Computed values

AsAuCaO6Sr [Cm] was studied in DFT-LDA (remark: doubtful: it includes the strain energy of another functional's geometry), where its energy relative to the composition-weighted average of Sr2AuAsO6 and Ca2AuAsO6 in their C2/m forms equals 9.361 meV atom⁻¹.